Within r²SCAN on HSE06 geometries, Nb on Zr's site next to Sr on Zr's site in monoclinic ZrO2 (P21/c) (charge -2, spin 1/2, about C1 symmetry, nucleus: Zr with 7 O at 1.99 to 2.31 Å, 3.92 Å from the atom with the most spin) (remark: hardly checked against measurements for such a metal; the isotropic part lacks core polarization; in a test radical the isotropic part was over 25% off the all-electron value) is found to have an axial ⁹¹Zr hyperfine coupling b (A∥ = a + 2b) of 0.96 MHz.